Calculated properties

Compound & Space group & Method & Remark & Formation energy from the elements [eV per atom] \\
\hline
Y2Co3P4 & Ibam & DFT (PBE) & - & -1.04 \\
HfTi$_2$O$_6$ & C2 & DFT (PBE) & - & -3.11 \\
Ag$_2$ZnFeF$_7$ & Ima2 & PBE+U & - & -2.14 \\
Fe$_2$CoPd$_2$Ni$_3$ & C2/m & SevenNet-0 (machine-learned potential) & - & 0.04 \\
La$_2$CaMoO$_6$ & R$\bar{3}$ & DFT (PBE) & - & -2.86 \\
Ga$_5$AlP$_3$Sb$_3$ & R3 & DFT (r2SCAN) & doubtful: it includes the strain energy of another functional's geometry & -0.29 \\
Ni$_4$S$_5$F$_3$ & Imm2 & DFT (PBEsol) & doubtful: it includes the strain energy of another functional's geometry & -0.54 \\
Rb2CdSeSO6 & R-3m & WC & doubtful: it includes the strain energy of another functional's geometry & -1.42 \\
In5GaP6 & P31m & DFT (r2SCAN) & - & -0.39 \\
SnCuO2 & P4mm & PBE+D3(BJ) & doubtful: it relaxed to a cell whose proportions differ from the given one's by over 8% & -0.82 \\
Ru$_2$WVO$_8$ & Cmmm & WC & - & -1.85 \\
AuInAsI & P3m1 & PBE+D3(BJ) & - & -0.03 \\
Na$_2$NbPO$_6$ & R32 & DFT (PBEsol) & - & -1.96 \\
Ca$_3$CTe & Pm$\bar{3}$m & DFT (LDA) & - & -0.70 \\
Sr$_2$MgB$_2$S$_6$ & C2/m & DFT (PBE) & doubtful: it includes the strain energy of another functional's geometry & -1.19 \\
InBC & P-6m2 & DFT (r2SCAN) & - & 0.37 \\